Calculated properties

RPBE at r2SCAN's lattice predicts that substitutional B on the Al site next to substitutional Ca on the Al site (B_Al–Ca_Al) in AlN (charge 0, Cs symmetry, local vibrational mode: the 2nd highest of 2) (remark: may lie within the host's longitudinal optical band) has a harmonic wavenumber of 939 cm-1. PBE0-D3(BJ)//ωB97X-D3(BJ) predicts that the gas-phase dissociative electron attachment e⁻ + MnCp(CO)(SMe2) → MnCp(CO)⁻ + Me2S (remark: not checked against measurements) has a thermochemical threshold energy at 0 K of 0.05 eV. r2SCAN+rVV10//rev-vdW-DF2 gives SiH₂I₂/NbSi₂(101̄2) (Si termination, CH₃O precoverage 7.8 nm⁻²) (periodic surface cell of 1.53 square nanometres) (remark: the same calculation in rev-vdW-DF2 missed its lab check on clean surfaces; the surface itself rearranges; it may split as it lands) an adsorption energy (negative if bound) of -0.40 eV. PBE0-D3(BJ)//ωB97X-D3(BJ) predicts that the reactant complex of the gas-phase protolysis TaH2Cp2(OH) + H2O → TaHCp2(OH)2 + H2 (singlet) (remark: not checked against measurements) has an enthalpy at 298 K relative to the separated reactants of -42.6 kJ/mol. PBEsol ΔSCF on r2SCAN+rVV10 geometries gives an N atom (bonded to 2 C and Al; one of 3 alike) of intact adsorbed Al(NMe2)3 on p(2×2)-O/Ir(111) (0.25 ML, fcc hollow) (coverage 0.98 × 10¹⁴ cm⁻²) (remark: its lab check passed, but had no case like this) a core-level N 1s binding energy (from the Fermi level, calibrated to one measured line) of 397.89 eV. r2SCAN+rVV10 predicts that a Cl atom (bonded to 3 Pt of the surface) of adsorbed atomic Cl on bare (111)-oriented platinum surface (coverage 0.94 × 10¹⁴ cm⁻²) has a bond length Cl-Pt (to the surface) of 2.46 Å and a height above the adsorbate-free surface's top heavy atom of 1.8 Å. PBE0-D3(BJ)/SMD//B3LYP-D4 gives the aqueous cleavage of the Si-O bond of Si(CH=CH2)(CH3)2-OSiH3 (a cluster model of a silylated oxide or low-k film) by water (helped by H3PO4) (3 further explicit waters, etchant at 1 mol/L, associative path) (remark: this method missed its lab check; the change with temperature is unreliable) a log10 of the Eyring rate per bond in s⁻¹ (80 °C, 1 mol/L of etchant) of -4.1 and a log10 of the Eyring rate per bond in s⁻¹ (160 °C, 1 mol/L of etchant) of -2.9. optB88-vdW//rev-vdW-DF2 predicts that the reaction Hf(CpH)* → Hf* + CpH* on Hf/N-terminated HfN(100) (remark: this method puts whole depositions too far uphill) has a reaction energy (each species adsorbed separately) of 0.87 eV.